First-principles data

Crystal & Case & Functional & Magnetic moment of the Co solute [μB] \\
\hline
Co in fcc Ir (at the Σ7 (321)[$\bar{1}$11] STGB) & substituting for Ir, 1.21 solute atoms per nm² & DFT (PBEsol) & 1.35 \\
Co at the Σ3(112)[1$\bar{1}$0] symmetric tilt GB in fcc Rh & substituting for Rh, 1.41 solute atoms per nm² & DFT (LDA) & 1.39 \\